Calculated properties

The reaction Hf-O + HCl → Hf-Cl + H-O of one molecule with one Hf-O bond in HfO<sub>2</sub> glass (at one 1.92 Å bond picked for a low transition state and for a low product, with the attacked Hf bonded to 7 O, and the leaving O to 2 Hf at an angle of 113° to the bond, before the molecule comes) was studied in r2SCAN+rVV10 (remark: a learned potential made the glass), where its Bader charge of the attacked Hf equals 2.59 e and its Bader charge of the leaving O equals -1.23 e.